ZrCo2P2 in No. 164, at 4.5 GPa | HSE (remark: without LO-TO splitting) | highest phonon wavenumber at q = 0 (without LO–TO splitting) 433 cm^-1
K2LiAgThO4 in No. 8 | r²SCAN (remark: without LO-TO splitting) | highest phonon wavenumber at q = 0 (without LO–TO splitting) 621 cm^-1